We ran r2SCAN+rVV10 on theta-TaN (P-6m2) and found that its density of states within about 0.2 eV of the Fermi level is 0.029 states/eV per atom.